Q: What does r²SCAN give for the (100) surface of MgLaY (I4mm) (9.4 Å film)?
A: The E_vac − E_F is 2.95 eV.

Task: estimate the PET-OMat-S (machine-learned potential) result for the (110) surface of Ca5ZnIn4 (P4/mmm) (5.3 Å film) (remark: doubtful: the cells may differ in a second way, such as a distortion that only some of them made, so their differences needn't come from the stated change).
Answer: specific surface energy 0.52 J/m2

Task: estimate the LDA result for Al at the Zn position (site 4 of 4) in Zn₄Cd₂SSe₅ (#8) (1 of 12 replaced) (remark: doubtful).
Answer: substitution energy 0.67 eV

Task: estimate the HSE06 result for delta-Zr₃Y₄O₁₂(0001) surface (film thickness 8.8 Å).
Answer: calculated E_g^dir 6.159 eV

Q: What does r²SCAN give for Cu₃ZrHf (#63)?
A: The E_f is -0.13 eV per atom.

Task: estimate the PET-OMat-S (machine-learned potential) result for HgMg₃Se₄ (#215).
Answer: K_0 43 GPa

Task: estimate the EV93 result for Rh substituting for Mg in Mg2C (Fm-3m) (3.85% Rh) (remark: doubtful: the cell's symmetry or starting geometry may have kept it from a lower structure).
Answer: net magnetic moment of the simulation cell (spin only) 2.997 μ_B and largest on-site spin moment 1.136 μ_B

Q: What does HSE06 give for a thin (110)-oriented layer of InZnY₂ (roughly 8 Å in thickness, outermost In sites occupied by Al)?
A: The E_vac − E_F is 3.70 eV.

Q: What does BEEF-vdW give for Al₄Cu₂NiRu (#38)?
A: The electronic DOS in a window of about ±0.4 eV centered on the Fermi energy is 0.316 states/eV per atom.

Q: What does LDA give for La at the Ca position in In₃Sc₂Ca (#123) (1 of 4 replaced) (remark: doubtful: it includes the strain energy of another functional's geometry)?
A: The substitution energy is -0.02 eV.

Q: What does r²SCAN give for the (100) surface of Ni4Au2Sn7 (C2/m) (19.7 Å film)?
A: The specific surface energy is 0.91 J/m2.

Task: estimate the PBEsol result for Ag₂ClBr(110) surface (#122) (film thickness 4.2 Å).
Answer: specific surface energy 0.11 J/m2

Task: estimate the r²SCAN result for TiCoAs (Pnma).
Answer: electronic DOS in a window of about ±0.4 eV centered on the Fermi energy 0.506 states/eV per atom

Q: What does rVV10 give for Ta₂FeS₆ (#12)?
A: The E_f is -0.92 eV per atom.

Q: What does HSE06 give for a thin (111)-oriented layer of RhIr₃ (slab thickness of about 9 Å) (remark: doubtful)?
A: The electronic DOS in a window of about ±0.2 eV centered on the Fermi energy is 0.835 states/eV per atom.

Task: estimate the SevenNet-l3i5+D3(BJ) (machine-learned potential) result for Cd₂TlRbK₂Si₂S₈ (#16).
Answer: E_f -0.99 eV per atom

Task: estimate the HSEsol result for neutral Br on the Y site in a sheet of yttrium bromide (YBr₃) (32-atom simulation cell).
Answer: ionization potential (IP) 7.50 eV

Task: estimate the PET-OMat-S (machine-learned potential) result for CdCaSrP₂ (#36).
Answer: K_0 45 GPa

Q: What does r²SCAN give for P substituting for O (3-fold site) in Mg3V2O8 (R-3m) (1 in 32)?
A: The net magnetic moment of the simulation cell (spin only) is 1 μ_B and the largest on-site spin moment is 0.333 μ_B.

Task: estimate the r²SCAN result for IrNb(001) surface (#51) (film thickness 9.6 Å) (remark: doubtful).
Answer: electronic DOS in a window of about ±0.4 eV centered on the Fermi energy 0.859 states/eV per atom

Q: What does HSE06 give for a thin (11-20)-oriented layer of HgAsP (thickness t ≈ 9 Å (ordered-cell indices), N substitution at the outermost P sites)?
A: The calculated bandgap is 0.76 eV.

Q: What does HSE06 give for Ga substituting for Zn in LaIrZn (P31m) (1 in 9)?
A: The electronic DOS in a window of about ±0.4 eV centered on the Fermi energy is 0.399 states/eV per atom.

Task: estimate the HSE06 result for a thin (100)-oriented layer of CuAuZr (roughly 8 Å in thickness, outermost Au sites occupied by Pt).
Answer: calculated bandgap 0.00 eV

Task: estimate the r²SCAN result for a neutral Co vacancy in Ga₅Co (#140) (24-atom host supercell, Co-rich regime).
Answer: defect formation energy 1.61 eV